First-principles data

| Formula | Symmetry | experiment | Theory | Bulk modulus [GPa] |
|---|---|---|---|---|
| CoAuAgGa | P4mm | - | DFT (PBEsol) | 146 |
| hexagonal NdMn₆Si₆ | P6/mmm | - | MACE-MPA-0 (machine-learned potential) | 125 |
| orthorhombic CoCuAl₂ | Cmmm | - | MACE-MPA-0 (machine-learned potential) | 116 |
| cubic Li₄Na₃AgS₄ | P-43m | - | SevenNet-0 (machine-learned potential) | 38 |
| trigonal In₃Al₂GaN₆ | P31m | - | PET-OMat-S (machine-learned potential) | 144 |
| trigonal NaScAg₂AsP | P321 | - | PET-MAD-S 1.6 (machine-learned potential) | 65 |
| monoclinic Ru₂GaP | P2₁ | - | DFT (PBEsol) | 198 |
| Zn2PBr | P3m1 | - | PBE+D3(BJ) | 37 |
| monoclinic Nb₄P₄Se₃S | C2 | - | PET-MAD-S 1.6 (machine-learned potential) | 122 |
| trigonal Pt₉GaSn₂ | P-3m1 | - | PET-OMat-S (machine-learned potential) | 196 |
| cubic ZrC | - | bulk modulus 223 GPa (cubic, polycrystal, 293 K) | DFT (r2SCAN) | 231 |
| NbMoCr2N2 | P4mm | - | DFT (PBE) | 290 |